Computed values

crystal & space group & method & density of states within about 0.4 eV of the Fermi level [states/eV per atom] \\
\hline
Ag3Cu4 & R3 & HISS & 0.218 \\
Ti7C3N4 & R-3m & HSE03 & 0.264 \\